First-principles data

crystal, symmetry, system, theory, remark, E_form [eV]
RuAuZn2, P4/mmm, "neutral Au-on-Ru antisite defect (Au_{Ru}), 32-atom cell, chemical potentials of the pure elements", optB88-vdW, doubtful: it includes the strain energy of another functional's geometry, 0.04
PbCdSnS3, P3m1, "neutral Cd-on-Pb antisite, 24-atom cell, from the pure elements", PET-OMat-S (machine-learned potential), -, 0.25
Fe2IrCo2NiGa2, P-4m2, "neutral Ni-on-Ga antisite defect (Ni_{Ga}), 32-atom cell, chemical potentials of the pure elements", BEEF-vdW, doubtful: it includes the strain energy of another functional's geometry, 0.72
BaAl2Ti2O8, P-3, "neutral Ti-on-Al antisite defect (Ti_{Al}), 26-atom cell, chemical potentials of the pure elements", GGA-PBEsol, -, 1.04
YPdSn, P31m, "neutral Sn-on-Pd antisite defect (Sn_{Pd}) (next to 3 Sn and 6 Y), 27-atom cell, chemical potentials of the pure elements", MACE-MPA-0 (machine-learned potential), -, 1.52
Rh3Bi2S2, R-3m, "neutral vacant Bi site (Va_{Bi}) (6-fold site), 28-atom cell, chemical potentials of the pure elements", GGA-PBEsol, -, 1.94
BaYCu2Ge2, P-3m1, "neutral Ba-on-Y antisite, 24-atom cell, from the pure elements", mBEEF, doubtful: it includes the strain energy of another functional's geometry, 2.85
Zr6RhSb2, P31m, "neutral vacant Zr site (Va_{Zr}) (13-fold site), 27-atom cell, chemical potentials of the pure elements", GGA-PBEsol, -, 2.97
CdSnS2, P4/mmm, "neutral S-on-Sn antisite defect (S_{Sn}), 32-atom cell, chemical potentials of the pure elements", r²SCAN+rVV10, -, 2.02
ordered Mg1.5Zn0.5SnO4, Imm2, "neutral vacant O site (Va_{O}) (next to 3 Mg and 1 Sn), 28-atom cell, chemical potentials of the pure elements", r²SCAN+D3(BJ)-ATM, -, 5.22
Cr4InAlC2, P-6m2, "neutral C-on-Al antisite, 32-atom cell, from the pure elements", MACE-MPA-0 (machine-learned potential), -, 3.49
YbCdGe, P31m, "neutral Cd-on-Ge antisite defect (Cd_{Ge}) (next to 6 Cd and 3 Yb), 27-atom cell, chemical potentials of the pure elements", GGA-PBEsol, doubtful, 0.29